At the r2SCAN+rVV10 level, a single Mo adatom on Ta(110) with Ga in a quarter of its top layer (remark: this method missed its lab check on metal adatoms; the added element's arrangement is assumed) shows an adsorption energy from the free atom (negative if bound) of -4.925 eV.

At the PBEsol level, a single tungsten adatom on tungsten (110) with bismuth on a quarter of the top-layer lattice sites (remark: the same calculation in r2SCAN+rVV10 missed its lab check on metal adatoms; the adatom is metastable, as it's lower once it enters or rearranges the surface; the added element's arrangement is assumed) shows an adsorption energy from the free atom (negative if bound) of -6.448 eV.

At the r2SCAN+rVV10 level, atomic F on single-layer graphene (isolated adatom) (remark: not checked against measurements) shows an adsorption energy from the free atom (negative if bound) of -1.543 eV.

According to rev-vdW-DF2, an isolated Ti adatom on a 1T-HfS2 monolayer (remark: the same calculation in r2SCAN+rVV10 missed its lab check on metal adatoms) has an adsorption energy from the free atom (negative if bound) of -4.688 eV.

According to rev-vdW-DF2, a single Si adatom on bare β-Mo2N(001) (remark: not checked against measurements) has an adsorption energy from the free atom (negative if bound) of -5.560 eV.

At the PBEsol level, a single copper adatom on Ru(0001) whose surface layer is a quarter Bi (remark: the same calculation in r2SCAN+rVV10 missed its lab check on metal adatoms; the clean slab's structure differs between functionals; the added element's arrangement is assumed) shows an adsorption energy from the free atom (negative if bound) of -3.311 eV.

At the r2SCAN+rVV10 level, a single Ru adatom on one layer of pseudomorphic Rh on Cu(111) (remark: this method missed its lab check on metal adatoms; functionals disagree on its spin; the slab's magnetism may be an artefact; the added element's arrangement is assumed) shows an adsorption energy from the free atom (negative if bound) of -4.230 eV.

According to RPBE, a single molybdenum adatom on molybdenum (110) with gold on a quarter of the top-layer lattice sites (remark: the same calculation in r2SCAN+rVV10 missed its lab check on metal adatoms; the adatom is metastable, as it's lower once it enters or rearranges the surface; the added element's arrangement is assumed) has an adsorption energy from the free atom (negative if bound) of -4.668 eV.

At the r2SCAN+rVV10 level, an isolated Co adatom on Cl-covered Si(111) (Cl bound 1:1 to the top-layer Si atoms) (remark: this method missed its lab check on metal adatoms; the adatom is metastable, as it's lower once it enters or rearranges the surface; it lies within the top layers, so is no ordinary adatom; may depend on the cell and k-mesh) shows an adsorption energy from the free atom (negative if bound) of -3.155 eV.

At the PBEsol level, an isolated C adatom on Ir(111) (remark: not checked against measurements) shows an adsorption energy from the free atom (negative if bound) of -7.794 eV.

At the HSE06+D3(BJ)//r2SCAN+rVV10 level, a single Zn adatom on bare α-quartz SiO2(0001), closed by siloxane bridges (remark: the same calculation in r2SCAN+rVV10 missed its lab check on metal adatoms) shows an adsorption energy from the free atom (negative if bound) of -0.235 eV.

According to RPBE, a single rhodium adatom on rhodium (111) with titanium on a quarter of the top-layer lattice sites (remark: the same calculation in r2SCAN+rVV10 missed its lab check on metal adatoms; the added element's arrangement is assumed) has an adsorption energy from the free atom (negative if bound) of -4.312 eV.

At the PBEsol level, a single Sn adatom on monolayer MoS2 (remark: the same calculation in r2SCAN+rVV10 missed its lab check on metal adatoms; functionals disagree on its spin) shows an adsorption energy from the free atom (negative if bound) of -1.210 eV.

At the PBEsol level, a single C adatom on uncoated MgO(100) (remark: not checked against measurements) shows an adsorption energy from the free atom (negative if bound) of -3.092 eV.

At the r2SCAN+rVV10 level, an isolated Mo adatom on Ag(110) (remark: this method missed its lab check on metal adatoms; the adatom is metastable, as it's lower once it enters or rearranges the surface) shows an adsorption energy from the free atom (negative if bound) of -2.481 eV.

According to RPBE, one Zn atom adsorbed on the Ta-terminated side of a clean θ-TaN(0001) slab (remark: the same calculation in r2SCAN+rVV10 missed its lab check on metal adatoms) has an adsorption energy from the free atom (negative if bound) of -1.399 eV.

At the r2SCAN+rVV10 level, a single Co adatom on Co(0001) under 1.5% of biaxial tension (remark: this method missed its lab check on metal adatoms) shows an adsorption energy from the free atom (negative if bound) of -3.979 eV.

According to r2SCAN+rVV10, an isolated Ti adatom on Ti(0001) biaxially compressed by 1.5% (remark: this method missed its lab check on metal adatoms) has an adsorption energy from the free atom (negative if bound) of -4.314 eV.

According to RPBE, an isolated Cu adatom on Al(111) (remark: the same calculation in r2SCAN+rVV10 missed its lab check on metal adatoms) has an adsorption energy from the free atom (negative if bound) of -2.435 eV.

At the HSE06+D3(BJ)//r2SCAN+rVV10 level, a single Mo adatom on monolayer h-BN (remark: the same calculation in r2SCAN+rVV10 missed its lab check on metal adatoms) shows an adsorption energy from the free atom (negative if bound) of -0.375 eV.

At the RPBE level, a single Cu adatom on TiN(111), with a full layer of O in the places of the next N, and H on one O in three (remark: the same calculation in r2SCAN+rVV10 missed its lab check on metal adatoms; the adatom is only metastable, as it can react with the surface; an idealized termination) shows an adsorption energy from the free atom (negative if bound) of -0.493 eV.